Li13Al2Si3 [P-3m1]
functional: PBE
magnetic moment per atom: 0.0 μ_B/atom

TlIF6 [R3]
functional: r2SCAN
volume per atom: 18 Å3/atom

CoZnH3 [Pm-3m]
functional: r2SCAN linear response
magnon bandwidth from linear-response theory: 763 meV
Weiss temperature from linear-response exchange parameters: -1339 K
linear-response magnon speed: 211.6 km/s

La3Br2 [P-3m1]
functional: r2SCAN+rVV10
remark: the magnetic order is undecided
magnetic moment per atom: 0.0 μ_B/atom

Li6Cd3As4 [Pmm2]
functional: r2SCAN
magnetic moment per atom: 0.0 μ_B/atom

RbLiHfF6 [F-43m]
functional: PBE
magnetic moment per atom: 0.0 μ_B/atom

SrMg(CO3)2 [R32]
functional: r2SCAN
theoretical energy band gap: 5.4 eV

LiMn(SO4)F [P-1]
functional: r2SCAN
E_f: -2.1 eV per atom

IrTeI [F-43m], temperature: 800
functional: PET-MAD
linear thermal expansivity α averaged over 300–800 K in MD with a foundation potential: 9.2 ppm/K
α_max − α_min among the a, b and c axes (300 K to 800 K, uMLIP-MD): 0.0 ppm/K

(H3O)CoCl3 [R3c]
functional: r2SCAN
FM stabilisation energy against the most favourable competing order: -89.6 meV per magnetic atom

CsNaSe [P6_3/mmc]
functional: PBE
theoretical energy band gap: 1.9 eV

Ca2Fe3O7 [P-1], double counting: following, kelvin: 600
functional: PBEsol+DMFT at 600 K, paramagnetic
paramagnetic bandgap E_g calculated with DMFT: 0.9 eV
largest screened local moment along one axis from paramagnetic DMFT: 4.7 μ_B
largest equal-time local moment along one axis in DMFT: 4.72 μ_B

K2MnF4 (potassium tetrafluoromanganate(II)) [I4/mmm]
functional: r2SCAN+U
E_f: -3.0 eV per atom

CrV3Se4 [P2/m]
functional: r2SCAN
density: 5.84 g/cc
decomposition energy (negative if stable): 29 meV atom⁻¹
E_coh: 4.40 eV per atom

Co3TiSe4 [P-4]
functional: r2SCAN
E_f: -0.6 eV per atom

Pb2GaCl7 [P31m]
functional: HSE06
theoretical E_g^dir: 4.40 eV

Pt5Cu4As [P-1]
functional: r2SCAN
volume per atom: 14 Å3/atom

Hg2CdSe3 [Imm2]
functional: r2SCAN+rVV10
density: 7.21 g/cc
decomposition energy (negative if stable): 20 meV atom⁻¹
E_coh: 2.21 eV per atom

LuCoNi2B2 [Cmmm]
functional: r2SCAN
E_f: -0.5 eV per atom

LiLuPtSn [F-43m]
functional: PBE
volume per atom: 18 Å3/atom

ordered TlIn0.5Ga0.5Se2 [I-42m]
functional: r2SCAN+rVV10
theoretical energy band gap: 0.9 eV

ScNb4B6 [Cmmm]
functional: r2SCAN
magnetic moment per atom: 0.0 μ_B/atom

KMnCl3 (potassium manganese chloride) [Pnma]
functional: r2SCAN+U
magnetic moment per atom: 0.0 μ_B/atom

Na3BS3 [C2/c]
functional: PBE
magnetic moment per atom: 0.0 μ_B/atom